Formula, Symmetry, Case, Theory, Heat-carrier mean free path (median) [nm], Median v_g (heat carriers) [km/s], Thermal-conductivity-weighted median phonon lifetime [ps]
In2S5, Cc, at 300 K, r2SCAN+rVV10, 6.8, 1.6, 4.5